- a regular Si-O bond near the interface of amorphous Al2O3 on amorphous SiO2, 0.4 Å into the amorphous Al2O3 from interface 1, total charge 0, reaction: among the atoms of Si-O + a free H atom, a step that breaks Al-O, Al-O and Al-O and forms Al-O and O-H: LC-ωPBE (remark: one path at one site in one model; not checked against measurements) total-energy change from initial to final state 1.14 eV
- regular O site near the HfO2/Si(001) interface, 0.0 Å into the Si from interface 1, the upper (001) face of Si against HfO2, total charge +1, reaction: H in a bond of the channel → H on the interface's O: HSE06 hybrid DFT (remark: one path at one site in one model; an end point may not be fully relaxed; the path dips below its start; the products have a lower arrangement; not checked against measurements) total-energy change from initial to final state 0.90 eV
- unsaturated As bond with As, Ga and In back-bonds, one each, near the interface of Al2O3 on As-terminated In0.5Ga0.5As(001), 1.3 Å into the In0.5Ga0.5As from interface 1, the upper As-terminated (001) face of In0.5Ga0.5As against Al2O3, total charge 0, reaction: among the atoms of As• + HCl, a step that breaks Al-O and Cl-H and forms As-H, Al-Cl, O-Al, O-Al, Al-O and Al-Cl: LC-ωPBE (remark: one path at one site in one model; may include a change elsewhere in the stack; not checked against measurements) total-energy change from initial to final state -2.39 eV